CaScB4 (calcium scandium boride) [P6/mmm] / GGA-PBEsol / mean density of states in a window of roughly ±0.2 eV centred on E_F 0.223 states/eV per atom / isotropic shear modulus μ (Hill approximation) 152.2 GPa / polycrystalline Young's modulus (Hill) 346.3 GPa / elastic stiffness constant C11 408.8 GPa / elastic stiffness constant C12 44.33 GPa / elastic stiffness constant C13 51.16 GPa
La2C2O, (010) film, about 9 Å thick (on the ordered crystal's own axes) / r2SCAN meta-GGA / mean density of states in a window of roughly ±0.2 eV centred on E_F 0.229 states/eV per atom